With DD-r2SCAN, we obtain for Zn_Ga-Va_Ga in IGZO (space group P2/m, No. 10) (cation-ordered cell, M = 0 μB at charge -2, M = 1 μB at charge -3, metastable structure in charge state -2) (remark: one charge is never the lowest (negative U); may be a broken-symmetry spin state; the pair isn't bound at some charges) a triple acceptor level (2-/3-) above Ev of 2.20 eV and a triple acceptor level (2-/3-) below Ec of 1.89 eV.
With B3LYP-D4/C-PCM with 12 explicit outer waters, we obtain for the aqueous [FeCl₃(OH)(H₂O)]⁻ ion (trigonal bipyramidal, sextet) a mean Fe–Cl bond distance of 2.338 angstrom, a mean Fe–OH bond distance of 1.875 angstrom, an average iron–water bond length of 2.148 angstrom, a number of H-bonds donated to outer-shell waters of 3 and a number of H-bonds accepted from outer-shell waters of 5.
With r2SCAN+rVV10, we obtain for W interstitial within a freestanding 2H-MoS₂ monolayer (remark: the same atoms are lower as another defect; not checked against measurements) a binding energy of the free neutral atom to the sheet (positive if bound) of 3.49 eV.
Calculations on hexafluorobutadiene adsorbed on Si(111), with one Cl on each top Si atom (0.87 intact molecules per nm²) with r2SCAN+rVV10 (remark: not checked against measurements) yield an adsorption energy E_ads (negative = exothermic) of -0.34 eV.